First-principles data

1. pristine TiN(100), H2 adsorbed on a full inhibitor layer of pivalic acid (bound by tBuCOOH → C5H9O2* + ½ H2; 3.9 per nm²), in-plane cell area 1.78 nm², pressure of the gas 10 Pa: transition-state theory on r²SCAN+rVV10 (remark: this method missed its lab check on layers' densities and losses; the reference surface relaxed to a lower form) log10 of the equilibrium site occupancy (fraction of sites) by the intact molecule at 250 °C, neglecting reactions -7.8
2. clean (110) facet of W, SiH2I2 adsorbed on a full inhibitor layer of aniline (bound by aniline → C6H6N* + ½ H2; 2.7 per nm²), less one molecule per cell,, in-plane cell area 1.48 nm², pressure of the gas 10 Pa: transition-state theory on r²SCAN+rVV10 (remark: not checked against measurements; with estimated vibrations) log10 of the equilibrium site occupancy (fraction of sites) by the intact molecule at 400 °C, neglecting reactions 0.0
3. amorphous HfO₂ surface bearing 6.7 OH groups per nm², H2O adsorbed on a full inhibitor layer of aniline (bound by aniline + OH* → C6H6N* + H2O; 4.2 per nm²), in-plane cell area 1.19 nm², pressure of the gas 10 Pa: transition-state theory on rev-vdW-DF2//r²SCAN+rVV10 (remark: r2SCAN+rVV10 missed its lab check on layers' densities and losses; one patch of a glass that a learned potential made) log10 of the equilibrium site occupancy (fraction of sites) by the intact molecule at 250 °C, neglecting reactions -4.0
4. clean (111) facet of Cu, bis(ethylcyclopentadienyl)ruthenium adsorbed on a full inhibitor layer of p-toluidine (bound by toluidine → C7H8N* + ½ H2; 4.0 per nm²), less one molecule per cell,, in-plane cell area 1.48 nm², pressure of the gas 10 Pa: transition-state theory on r²SCAN+rVV10 (remark: not checked against measurements; with estimated vibrations) log10 of the equilibrium site occupancy (fraction of sites) by the intact molecule at 250 °C, neglecting reactions -7.3
5. dried amorphous SiO₂ surface exposing strained Si sites (free OH density 1.4 nm⁻²), bis(ethylcyclopentadienyl)ruthenium adsorbed on a full inhibitor layer of (dimethylamino)trimethylsilane (bound by SiMe3(NMe2) → SiC3H9* + C2H6N*; 0.7 per nm²), in-plane cell area 1.45 nm², pressure of the gas 10 Pa: transition-state theory on rev-vdW-DF2//r²SCAN+rVV10 (remark: not checked against measurements; one patch of a glass that a learned potential made; the slab has a lower form; with estimated vibrations) log10 of the equilibrium site occupancy (fraction of sites) by the intact molecule at 250 °C, neglecting reactions -5.9
6. bare Ru(0001), tetrakis(dimethylamido)hafnium adsorbed on a full inhibitor layer of phenol (bound by phenol → C6H5O* + ½ H2; 2.5 per nm²), 1.57 nm² cell, gas at 10 Pa: transition-state theory on optB88-vdW//r²SCAN+rVV10 (remark: not checked against measurements; with estimated vibrations) log10 of the equilibrium site occupancy (fraction of sites) by the intact molecule at 250 °C, neglecting reactions -6.2
7. β-Si3N4(0001) with 6.0 OH and 6.0 NH per nm², carrying the product of O-H* + Mo(PhEt)2 → O-Mo(PhEt)(PhEt·H)*, H2 adsorbed, in-plane cell area 1.50 nm², pressure of the gas 10 Pa: transition-state theory on r²SCAN+rVV10 (remark: not checked against measurements; the reference surface relaxed to a lower form; the slab has a lower form) log10 of the equilibrium site occupancy (fraction of sites) by the intact molecule at 250 °C, neglecting reactions -7.8